barium lead fluoride BaPb2F6 (space group Immm, orthorhombic)
functional: HSE06
computed smallest direct gap: 6.308 eV